Simulation summary

Task: estimate the r²SCAN+rVV10 result for Eu₂IN in R3̄m, No. 166.
Answer: net magnetic moment 3.5 μB per atom

Task: estimate the r²SCAN result for Co3Pt4Cu in P4/mmm.
Answer: net magnetic moment 1.0 μB per atom

Task: estimate the r²SCAN+U result for CoNbO₇Sr₃ in Cm, No. 8.
Answer: net magnetic moment 0.0 μB per atom

Q: What does r²SCAN give for CCoInNi₂ in P4/mmm, No. 123?
A: The net magnetic moment is 0.3 μB per atom.